## graphite (C) in P6<sub>3</sub>/mmc, No. 194, 2D slab, 3 layers
r²SCAN+rVV10 results
mean nearest-neighbor separation: 1.419 Å
thickness excluding van der Waals radii: 6.742 Å
average spacing between neighboring layers: 3.371 Å

## HfMoP in P-62m, (10-10) surface, 6.0 Å film
DFT (PBE) results
mean nearest-neighbor separation: 2.557 Å
film thickness (nucleus to nucleus): 4.465 Å
separation of the closest pair of atoms: 2.419 Å

## InGaAlAs3 in P3m1, (11-20) surface, 8.3 Å film
DFT (PBE) results
mean nearest-neighbor separation: 2.499 Å
film thickness (nucleus to nucleus): 7.176 Å
separation of the closest pair of atoms: 2.454 Å

## Pb<sub>2</sub>SSe(11-20) surface in R-3m, No. 166, 4.3 Å film
DFT (PBE) results
mean nearest-neighbor separation: 2.763 Å
film thickness (nucleus to nucleus): 1.955 Å
separation of the closest pair of atoms: 2.730 Å